DFT results

At the PBE+U level, Rb2Co2Nb4O13 in #12 shows a maximum spin magnetic moment on a single atom of 2.730 μ_B.
According to DFT (r2SCAN), a 2D form of ZrTe2 (zirconium ditelluride) has a mean density of states in a window of roughly ±0.2 eV centred on E_F of 0.168 states/eV per atom.
At the MACE-MPA-0 (machine-learned potential) level, Mn2SSe in #156 (remark: without LO-TO splitting) shows an ω_max(Γ) of 258 cm^-1.
At the LAK level, Li2SnWO6 in #83 (P = 5 GPa) (remark: doubtful) shows an electron band mass of 1.72 mₑ.
According to MACE-MPA-0 (machine-learned potential), InGaAl2O6 in R3 (+1.2% biaxial strain in the (0001) plane) has a volume per atom of 10.2 Å³ per atom.
According to DFT (PBEsol), Hf4Ni7Ge6 in #229 ((001) in-plane biaxial strain of +1.5%) has a volume per atom of 14.2 Å³ per atom.
At the PET-OMat-S (machine-learned potential) level, Cu2ZnGeTe4 in #121 ((001) in-plane biaxial strain of +2.4%) shows a volume per atom of 28.5 Å³ per atom.
At the PET-OMat-S (machine-learned potential) level, Pb2TeS in #166 ((0001) in-plane biaxial strain of +3%) shows a volume per atom of 31.8 Å³ per atom.
At the mBJ level, Li5HfP3 in #15 ((001) in-plane biaxial strain of -2.4%) shows a calculated lowest direct bandgap of 1.645 eV.
According to DFT (PBE), a sheet of GaSe (+0.5% uniaxial strain along a shortest lattice vector) has a lowest optical phonon frequency at Γ (imaginary shown as negative) of 55.48 cm^-1.
At the DFT (PBEsol) level, SnSi2 in #8 shows a volume per atom of 24.3 Å³ per atom.
At the PBE0@PBE level, Mg3CTe in #221 (biaxially strained by +1.6% in the (001) plane, cell otherwise fixed) shows a calculated E_g of 2.03 eV.